When the band of the O-H stretch of OH bonded to Si (2 modes per cell) at the reacting site after the step Ga-O-H* + HfCl4 → Ga-O-HfCl3* + HCl (earlier: GaMe3 binds at O-H and loses Me as CH4, then H2O replaces the grafted group's Me with OH, releasing CH4 (twice)) on low-cristobalite SiO2(101) (single-silanol coverage: 4.9 nm⁻²) (1.6 nm² cell) is calculated with rev-vdW-DF2 (remark: such values missed their lab check in r2SCAN+rVV10; the product may have lower forms), the harmonic wavenumber (intensity-weighted mean) is 3666 cm-1.
We ran hybrid DFT (HSE06) on an Y vacancy defect (Vac_Y) in C-type yttria (on the Y site with 6 O neighbours at a mean 2.28 Å, net spin 3 μB at charge +2 and 2 μB at charge +1) (remark: the spin is unsure; such values missed their lab check) and found that its relaxation energy (charge +2, from the geometry of charge +1) is 1.06 eV, its Huang Rhys factor (charge +2, from the geometry of charge +1) is 27, its effective phonon energy (charge +2, along the +2/+1 configuration coordinate) is 33 meV, its relaxation energy (charge +1, from the geometry of charge +2) is 1.21 eV, its Huang Rhys factor (charge +1, from the geometry of charge +2) is 29 and its effective phonon energy (charge +1, along the +2/+1 configuration coordinate) is 36 meV.
We ran r2SCAN+rVV10 with PBEsol's Born charges and ε∞ on a (111)-stacked superlattice of perovskite-structured BaTiO3 and BaZrO3 (2 and 2 cation planes in turn, stress-free, space group Cm, pseudocubic axes a ≤ b ≤ c, single domain at 0 K and fixed strain) (remark: this method missed its lab check; functionals disagree on whether it's polar; the cell is polar, so this may be a frozen ferroelectric's response) and found that its mean static permittivity is 255, its static permittivity normal to the layers is 104, its static permittivity along a is 338, its static permittivity along b is 338 and its static permittivity along c is 90.6.
We ran optB88-vdW//rev-vdW-DF2 on Si2Cl6 on Cp-covered CoSi(100) (mixed Co/Si termination, initially 1.9 Cp ligands per nm²) (1.56 nm² cell) (remark: the same calculation in rev-vdW-DF2 missed its lab check on clean surfaces) and found that its adsorption energy (negative if bound) is -2.06 eV.
We ran PBE0-D3(BJ)//ωB97X-D3(BJ) on the gas-phase dissociative ionization e⁻ + Mg(NEtMe)2 → Mg(NEtMe) + NEtMe⁺ (rearranged) + 2 e⁻ (remark: not checked against measurements) and found that its thermochemical threshold energy at 0 K is 8.06 eV.
When a Ta atom (bonded to 5 F, and to 3 O of the surface) of intact adsorbed TaF5 on clean α-Al2O3(0001) surface (coverage 0.73 per nm²) is calculated with r2SCAN+rVV10, the shortest bond length Ta-F is 1.86 Å, the longest bond length Ta-F is 2.17 Å, the shortest bond length Ta-O (to the surface) is 2.09 Å, the longest bond length Ta-O (to the surface) is 2.22 Å and the height above the adsorbate-free surface's top heavy atom is 1.5 Å.
When the etch step *InF2 + HF(g) → *InF2-F + H (on 1 O), where F is shared with In and In (HF splitting its H-F bond; once the site has reacted with 2 HF) on bare bixbyite In2O3(111) (1.78 nm² cell) is calculated with transition-state theory on HSE06-D3(BJ)//r2SCAN+rVV10 (remark: not checked against measurements; a lower path may exist), the log10 of the rate of crossing the barrier in s⁻¹ (from the gas at 1 Torr, per free site, 600 °C) is 0.1, the log10 of the rate constant of crossing the barrier in s⁻¹ (from the adsorbed state, 25 °C) is -15.2, the log10 of the rate constant of crossing the barrier in s⁻¹ (from the adsorbed state, 250 °C) is -3.3 and the log10 of the rate constant of crossing the barrier in s⁻¹ (from the adsorbed state, 600 °C) is 3.0.
We ran r2SCAN-D4/SMD//B3LYP-D4 on the aqueous cleavage of the Si-O bond of Si(CH2OH)(OH)2-OSiH3 (a cluster model of a low-k film or a silane's monolayer) by water (helped by H3PO4) (3 further explicit waters, etchant at 1 mol/L, associative path) (remark: this method missed its lab check) and found that its Gibbs energy barrier at 25 °C (largest rise from the reactants or any minimum reached first) is 64.4 kJ/mol and its log10 of the Eyring rate per bond in s⁻¹ (25 °C, 1 mol/L of etchant) is 1.5.
When layered hexagonal Al0.75Sc0.25N, held flat, with Hf substituted on 6.25% of cation sites and 2.08% of cation sites left vacant for charge compensation (clamped to the wurtzite phase's (0001) plane at -2% biaxial strain, one quasi-random Al32Sc12Hf3N48 cell) is calculated with HSE06 on r2SCAN+rVV10 geometries (remark: this method missed its lab check), the calculated band gap (counting any defect levels) is 2.8 eV.
We ran transition-state theory on PBEsol on an isolated Ni adatom on Ir(110) (remark: the same calculation in r2SCAN+rVV10 missed its lab check on barriers) and found that its rate per path of hopping in the easiest direction (25 °C) is 0.36 s⁻¹, its rate per path of hopping in the easiest direction (100 °C) is 130 s⁻¹, its rate per path of hopping in the easiest direction (250 °C) is 110000 s⁻¹ and its rate per path of hopping in the easiest direction (400 °C) is 4.4e+06 s⁻¹.
When the reaction Ru(hfac)2(CO)2* → Ru(CF3C(O)CC(CF3)O)(hfac)(CO)2* + H* on Ru(0001) precovered with 23.9 B per nm² (1.59 nm² cell, hfac: hexafluoroacetylacetonate) is calculated with harmonic transition-state theory on RPBE//rev-vdW-DF2 (remark: the barrier may be too high, as the path starts above the reactants' lowest state; the search may have missed a lower arrangement of the layer; may be too fast, as any rise to the separated fragments isn't counted), the log10 of the reaction probability per collision from the gas (300 °C) is -26.5.
When Zn incorporated on the Hf sublattice (Zn_Hf) in ordered Hf0.5Zr0.5O2 [Pc] (polar orthorhombic phase, Hf and Zr in alternate (001) planes, charge -1, spin 1/2, about C1 symmetry, nucleus: O with 1 Hf at 2.00 Å, 1 Zr at 2.09 Å and 1 Zn at 2.16 Å, 2.68 Å from the atom with the most spin) is calculated with hybrid DFT (HSE06) (remark: this charge is never the stable one), the principal ¹⁷O hyperfine value (smallest in size) is 0.18 MHz, the principal ¹⁷O hyperfine value (middle in size) is 0.37 MHz, the principal ¹⁷O hyperfine value (largest in size) is -18.8 MHz and the core-polarization part of the isotropic ¹⁷O hyperfine coupling is 5.10 MHz.
We ran r2SCAN+rVV10 on the reaction B-N + HCl → B-Cl + H-N of one molecule with one B-N bond in a-BN (sp²) (at one 1.44 Å bond picked for a low transition state, with the attacked B bonded to 3 N, and the leaving N to 3 B at angles of 106° and 112° to the bond) (remark: barely checked against measurements; the glass is a bond-switching model; probably about 0.2 eV too low, to judge by coupled cluster on molecules; the highest of 2 saddles; next to no barrier is left with zero-point energy) and found that its activation barrier (from the molecule's lowest state beside the bond) is 0.02 eV.
We ran DFT (PBEsol) on Ti:ZrO2 in the antipolar Pbca phase, 12.5 cation% Ti (clamped to the polar phase's (001) plane at -2% biaxial strain, in its own lowest orientation, one quasi-random Zr28Ti4O64 cell) (remark: not checked against measurements) and found that its energy relative to the polar Pca21 film is -26.2 meV per formula unit.
When gaseous Si(NCO)4 (name: tetrakis(isocyanato)silane) is calculated with G0W0@ωB97X-D3(BJ)//ωB97X-D3(BJ), the binding energy of occupied level 7 (counted from the highest, with levels of like energy grouped) is 19.6 eV.
When a shorted capacitor of tetragonal (P4mm) PbTiO3 (001) between RuO2-ended SrRuO3(001) electrodes (17 cation planes thick, ending in PbO, cubic perovskite SrRuO3 strained to fit the film, abrupt single-domain model, with La in place of all the outermost cations at its top interface, polarized away from the top interface) is calculated with RPBE on r2SCAN+rVV10 geometries (remark: not checked against measurements; sensitive to spin; carriers spilled into the film in r2SCAN+rVV10, so barriers and fields reflect a pinned band edge, not the interface; a band edge is near the Fermi level in r2SCAN+rVV10, so carriers may spill into the film in the reference capacitor), the shift of the top interface's electron barrier from the stoichiometric interface's is -0.54 eV.